crystal	space group	system	theory	transition level above valence band (+2/+1) [eV]	transition level below conduction band (+2/+1) [eV]	transition level above valence band (+1/0) [eV]	transition level below conduction band (+1/0) [eV]	transition level above valence band (0/-1) [eV]	transition level below conduction band (0/-1) [eV]
CaCuSF	P4/nmm, No. 129	sulfur vacancy	HSE	0.45	2.44	0.53	2.37	2.83	0.07